First-principles data

- AgAlO4Ti (No. 82): MACE-MPA-0 (machine-learned potential) lowest optical phonon at the zone centre (negative if imaginary) 22.74 cm⁻¹
- MgPb2S5Sn2 (No. 160): PET-OMAD-S (machine-learned potential) lowest optical phonon at the zone centre (negative if imaginary) 36.23 cm⁻¹
- O5Ta2 (No. 139): PBEsol lowest optical phonon at the zone centre (negative if imaginary) -176.9 cm⁻¹, mean electronic relative permittivity 4.195, long-wavelength refractive index (mean over directions) 2.048 [measured: O5Ta2 (phase not stated): electronic permittivity 4.84 (refractive index squared), refractive index 2.24 (single crystal, at 514.5 nm)]
- Au6GaPd (No. 139): HSE06 lowest optical phonon at the zone centre (negative if imaginary) 45.04 cm⁻¹
- Al5Co2Ta (No. 139): PET-OMat-S (machine-learned potential) lowest optical phonon at the zone centre (negative if imaginary) 127.5 cm⁻¹
- Cu3NiO6 (No. 65): CHGNet 0.3.0 (machine-learned potential) lowest optical phonon at the zone centre (negative if imaginary) 83.37 cm⁻¹
- Co4Fe4NiPd (No. 99): SevenNet-l3i5 (machine-learned potential) lowest optical phonon at the zone centre (negative if imaginary) 68.10 cm⁻¹
- Co5Cu2 (Immm): PET-OMat-S (machine-learned potential) lowest optical phonon at the zone centre (negative if imaginary) 77.46 cm⁻¹
- GaHgMgTi (No. 47): PBEsol lowest optical phonon at the zone centre (negative if imaginary) 90.89 cm⁻¹
- CuS2Sc4Se (No. 10): MACE-MPA-0 (machine-learned potential) lowest optical phonon at the zone centre (negative if imaginary) 78.81 cm⁻¹
- C3H12GaN (No. 160): PET-MAD-S 1.6+D3(BJ) (machine-learned potential) lowest optical phonon at the zone centre (negative if imaginary) -72.53 cm⁻¹
- BiTaTi2Zr4 (No. 38): PBEsol lowest optical phonon at the zone centre (negative if imaginary) 65.84 cm⁻¹